| Compound | Symmetry | System | Theory | Remark | Result |
|---|---|---|---|---|---|
| a-InGaZnO (In:Ga:Zn = 1:2:1) | - | O atom (neighbours Ga at 1.83 Å (which has 4 O), Zn at 1.95 Å (4 O), Zn at 1.97 Å (4 O); 2.98 Å from the defect) at an O vacancy holding one H (charge -1; as H on metal; the missing O was bonded to 1 In, 1 Ga and 1 Zn; nearest metals Ga at 1.7 Å, In at 2.1 Å, Zn at 2.5 Å, Ga at 2.9 Å and Ga at 3.1 Å) | r2SCAN | such values missed their lab check; a learned potential made the glass; it may ionize in a larger cell; metals trap two of the electrons, and in HSE06 such forms are almost never as stable as charge +1 | ¹⁷O quadrupole coupling C_Q (eQV_zz/h) 5.45 MHz; quadrupole asymmetry parameter η 0.38 |
| a-HfO<sub>2</sub> (6.7 OH/nm²) | - | reaction C4H10O3P* + H2 → BuPO3H2 + H* at a full inhibitor layer of butylphosphonic acid (bound by BuPO3H2 + OH* → PC4H10O3* + H2O; 3.3 per nm²), 1.19 nm² surface unit cell, gas-phase pressure of 10 Pa | transition-state theory on rev-vdW-DF2//r2SCAN+rVV10 | r2SCAN+rVV10 missed its lab check on layers' densities and losses; one patch of a glass that a learned potential made; the loss may only thin the layer | log10(r<sub>net</sub> / s⁻¹) per site at 150 °C, competing reactions neglected -31.0; log10(r<sub>net</sub> / s⁻¹) per site at 250 °C, competing reactions neglected -23.1; log10(r<sub>net</sub> / s⁻¹) per site at 350 °C, competing reactions neglected -17.7; log10(r<sub>net</sub> / s⁻¹) per site at 450 °C, competing reactions neglected -13.8 |
| 4H-silicon carbide | P6<sub>3</sub>mc, hexagonal | As replacing Si, Wyckoff 2a site with 4 C neighbours, mean distance 1.88 Å, chemical potentials set to the elemental phases | r2SCAN with HSE06 band edges | not checked against measurements | formation energy with the Fermi level at midgap 2.31 eV; stable charge state q at midgap E<sub>F</sub> 1 e |
| reaction Al(CH3CH(CH2)CH3)(EtCp)* → Al(CH3CH(CH2)CH3)* + (EtCp)* on Al/Co-terminated CoAl(110) | - | - | optB88-vdW//rev-vdW-DF2 | this method puts whole depositions too far uphill; the program warned about an electronic state | reaction energy for separately adsorbed reactants and products 0.00 eV |
| pair of neutral Ru and Hg atoms in vacuum | - | lowest-energy electronic solution found, vs. two non-interacting atoms | scalar-relativistic CCSD(T) | not checked against measurements | energy relative to the separated atoms at R = 0.4 Å 7957.3 eV; energy relative to the separated atoms at R = 1 Å 279.2 eV; energy relative to the separated atoms at R = 1.1 Å 179.0 eV; energy relative to the separated atoms at R = 1.2 Å 117.4 eV; energy relative to the separated atoms at R = 1.3 Å 77.82 eV; energy relative to the separated atoms at R = 1.4 Å 51.77 eV |
| a-InGaZnO (In:Ga:Zn = 3:1:1) with one O atom replaced by N | - | charge +1, as N bonded to an O, with O bonded to Zn at 2.06 Å, In at 2.19 Å, and N bonded to Ga at 1.91 Å, Ga at 1.95 Å, In at 2.38 Å | r2SCAN | a learned potential made the glass | O–N bond length 1.524 angstrom; highest defect-mode frequency in the harmonic, fixed-host approximation 766 cm⁻¹; Bader effective charge of that O -0.88 e; Bader effective charge of that N -0.91 e |
| Al<sub>2</sub>O<sub>3</sub> in the amorphous state | - | reaction Al-O + H2S → Al-SH + H-O of one molecule with one Al-O bond, for one representative 1.82 Å Al–O bond, attacked Al coordinated by 5 O, leaving O by 3 Al, at 118° and 132° to the breaking bond | r2SCAN+rVV10 | a learned potential made the glass; other bonds change too; the attacked bond doesn't fully break; includes a lasting rearrangement of the glass | ZPE correction to the barrier measured from the separated reactants (free gas and empty glass) 0.08 eV; zero-point contribution to the energy of reaction (referenced to the isolated molecule and pristine glass) 0.19 eV |
| rhodium metal | Fm-3m, cubic | Te substituting for Rh at the (111) coherent twin boundary | r2SCAN | this method missed its lab check | change in fault energy per 1% of sites, estimated for a dilute random solid solution -3.7 mJ/m² |
| amorphous InGaZnO4 | - | O atom (neighbours Zn at 1.91 Å (which has 4 O), Zn at 2.01 Å (5 O), In at 2.18 Å (5 O), In at 2.32 Å (6 O); 1.87 Å from the defect) at an O vacancy holding one H (charge +1; as H on metal; the missing O was bonded to 1 In, 1 Ga and 1 Zn; nearest metals In at 1.9 Å, Ga at 2.3 Å, Zn at 2.4 Å, In at 2.8 Å and In at 3.4 Å) | HSE06 ΔSCF on r2SCAN geometries | not checked against measurements; a learned potential made the glass; without the cell's charged background, about 0.2 eV higher per unit of positive charge | E<sub>B</sub>(O 1s) − ⟨E<sub>B</sub>(O 1s, defect-free film)⟩ 0.19 eV |
| SiOC(CH<sub>3</sub>)(CHC(CH<sub>3</sub>)(O)) adsorbed on Co/Si-terminated CoSi(100) | - | - | rev-vdW-DF2 | some starts fell apart, so it may be short-lived | q<sub>Bader</sub>(ads) -0.64 e; ΔΦ upon adsorption (1 adsorbate per 1.17 nm²) -0.44 eV; highest unscaled harmonic adsorbate frequency ω<sub>max</sub> 3066 cm⁻¹ |
| gaseous HfF2(OH)2⁺ | - | doublet, cation of: difluorodihydroxohafnium | ωB97X-D3(BJ) | - | ZPE correction 0.784 eV; ω<sub>min</sub> (harmonic) 85 cm⁻¹; highest harmonic vibrational frequency 3798 cm⁻¹ |
| a-SiO<sub>2</sub> (4.1 OH/nm²) | - | I atom (bonded to Ti; accepting an H bond from O; one of 2 alike) of intact adsorbed TiI4, adsorbate coverage of 0.69 per nm² | HSE06 ΔSCF on r2SCAN+rVV10 geometries | not checked against measurements; one small patch, and a learned potential made the glass; the surface is metastable, as it has a lower form | core-level I 3d5/2 binding-energy shift (relative to I bonded to Ti in gaseous titanium tetraiodide) -1.40 eV |
| hexagonal cadmium sulphide | - | As replacing Cd | HSE06 | a charge may not be stable | full width at half maximum of the emission band at 300 K for electron capture at charge +2 0.43 eV |
| gas-phase reaction Al(CH3CH(CH2)CH3)2(N(CH3)2) → Al(CH3CH(CH2)CH3)(N(CH3)2) + CH3CH(CH2)CH3 | - | - | r2SCAN-D4//PBE0-D3(BJ) | not checked against measurements | ΔH<sub>r</sub>(T = 298 K) 300.2 kJ mol⁻¹ |
| the reaction Al(C2H5)Cl* → AlCl* + C2H5* on Al-terminated RuAl(100) | - | - | harmonic transition-state theory on optB88-vdW//rev-vdW-DF2 | the same calculation in rev-vdW-DF2 missed its lab check on barriers | log10(k<sub>1</sub>/s⁻¹), forward step, T = 200 °C 7.5; log10(k<sub>1</sub>/s⁻¹), forward step, T = 300 °C 8.4; log10(k<sub>1</sub>/s⁻¹), forward step, T = 400 °C 9.0; common logarithm of the rate constant of the back reaction in s⁻¹ per site, at 300 °C and unit coverages 10.0 |
| the aqueous equilibrium [Ga(H2O)6]³⁺ + S2O3²⁻ ⇌ [Ga(S2O3)(H2O)5]⁺ + H2O | - | ligand, in any protonation state: thiosulfate | LC-ωPBE-D3(BJ)/SMD//B3LYP-D4 with no outer waters | the same calculation in ωB97M-V/SMD missed its lab check; the method's mean absolute error on like measurements is 8.8 log units | log stability constant (log₁₀ K) at 25 °C 17.4 |